Q: What does vdW-DF3-opt2 give for Ta substituting for Zr in SrZrGeO5 (C2/c) (1 in 4)?
A: The calculated widest band gap in the vicinity of the Fermi level is 3.466 eV and the calculated energy separation between the highest filled and lowest empty states is 0.000 eV.